{"formula": "MgFe2O3", "sg": "Immm", "xc": "TM", "total magnetic moment per atom [μ_B/atom]": 1.3}